## rhombohedral BiAlF6 (R-3)
r2SCAN results
elastic shear modulus: 23.9 GPa
Young's modulus: 52.0 GPa
lateral contraction ratio ν: 0.09
density: 5.25 g/cm^3
hydrostatic bulk modulus: 17.8 GPa
universal anisotropy index A^U: 6.6